DFT results

Task: estimate the DFT-r2SCAN result for Zr2V6PbO18 (space group P-1).
Answer: net spin moment 0.0 μB/atom

Task: estimate the HSEsol result for a 2D slab of ordered PbS0.5Se0.5 (+1% uniaxial strain along a shortest lattice vector) (remark: doubtful).
Answer: E_vac − E_CBM 3.1 eV

Q: What does DFT-PBEsol give for In3BP2As2 (space group Pm)?
A: The ΔEf is 0.1 eV per atom.

Q: What does DFT-PBEsol give for orthorhombic Ti2TaZrSi4 (space group Pmmm)?
A: The D(E) averaged from about 0.2 eV below to about 0.2 eV above EF is 0.528 states/eV per atom.

Task: estimate the vdW-DF2 result for rhombohedral BiAu5 (space group R32).
Answer: D(E) averaged from about 0.2 eV below to about 0.2 eV above EF 0.352 states/eV per atom

Q: What does DFT-PBEsol give for trigonal ordered ZnSe0.25Te0.75 (space group P3m1)?
A: The conduction-band effective mass is 0.10 m_0.

Q: What does DFT-PBE give for Co9HgTlPb (space group I4mm)?
A: The length of lattice vector a is 3.786 Å and the lattice constant c is 22.87 Å.

Task: estimate the DFT-r2SCAN result for tetragonal RuV3Ca4O12 (space group I4/mmm).
Answer: net spin moment 0.0 μB/atom

Task: estimate the DFT (LDA) result for h-boron nitride (space group P63/mmc) (-1.5% biaxial strain in the (0001) plane).
Answer: strain energy 14.44 meV/atom and mean in-plane stress (negative in compression) -18.27 GPa

Q: What does PBE+D3 give for MgCdZnO3 (space group P3m1) (+4.5% uniaxial strain along [0001], other dimensions held)?
A: The wavenumber of the lowest-lying optical phonon at the Brillouin zone centre (negative if imaginary) is 60.59 cm-1.

Task: estimate the PBE+D3(BJ) result for trigonal tin ditelluride (space group P-3m1).
Answer: D(E) averaged from about 0.2 eV below to about 0.2 eV above EF 0.544 states/eV per atom and mean Fermi speed 9.443 10⁵ m/s

Q: What does DFT-PBE give for Ba3CdP2O (space group P4/mmm)?
A: The directionally averaged hole effective mass (harmonic mean) is 0.327 m_0.